compound  system  method  remark  result
dissociation step *Mo(PF2)(PF3)2 → *Mo(PF2)(PF3) + *PF3 on the (110) facet of Mo  -  r2SCAN+rVV10//rev-vdW-DF2  this method puts whole depositions too far uphill  reaction energy (each species adsorbed separately) -0.88 eV
bare (0001) face of ruthenium  reaction HfCp(NMe2)3 → C11H22HfN3* + H* (by C-H scission; HfCp(NMe2)3 = (cyclopentadienyl)tris(dimethylamido)hafnium) at a full inhibitor layer of ethanol (bound by EtOH → C2H5O* + ½ H2; 5.7 per nm²), 1.57 nm² cell  rev-vdW-DF2//r2SCAN+rVV10  not checked against measurements; a product has no bond to the surface, and might desorb; the inhibitors move aside, over an unknown barrier  reaction energy (from the separated reactants to the adsorbed products) 1.06 eV